vdW-DF run on YGaO3 (P4mm), in the BiGaO3 lattice finished: hole mass (harmonic mean over directions) = 1.035 m_e